{"compound": "baddeleyite (ZrO₂)", "system": "Y_{Zr}-C_{O} complex, charge +2, spin 1/2, on the O site with 3 Zr at a mean 2.09 Å, about C1 symmetry, nucleus: Zr with 6 O at 2.04 to 2.32 Å and 1 C at 2.54 Å, 2.54 Å from the atom with the most spin", "method": "HSE06", "remark": "the isotropic part is numerically unsure by about 3 MHz; the isotropic part lacks core polarization", "principal ⁹¹Zr hyperfine value (smallest in size) [MHz]": -34.7, "principal ⁹¹Zr hyperfine value (middle in size) [MHz]": -35.1, "principal ⁹¹Zr hyperfine value (largest in size) [MHz]": -56.8}